Calculations on the reaction O-H* + Hf(OtBu)4 → O-Hf(OtBu)3* + tBuOH (Hf(OtBu)4 = tetrakis(tert-butoxo)hafnium) at a full inhibitor layer of butanethiol (bound by BuSH + OH* → C4H9S* + H2O; 3.3 per nm²), less one molecule per cell, on amorphous HfO2 with 6.7 OH per nm² (1.19 nm² cell, gas at 10 Pa) with transition-state theory on ωB97M-V//r²SCAN+rVV10 (remark: not checked against measurements; an unconfirmed saddle; one patch of a glass that a learned potential made; with estimated vibrations) yield a log10(k_rev/s⁻¹) at 250 °C of 10.5 and a log10 γ (γ = reaction probability per collision) at 250 °C of -1.0. Calculations on the gas-phase dissociative electron attachment e⁻ + HfCl3(OtBu) → HfCl3⁻ + OtBu with B2GP-PLYP-D3(BJ)//ωB97X-D3(BJ) (remark: not checked against measurements) yield a reaction threshold energy from thermochemistry at 0 K of 4.36 eV.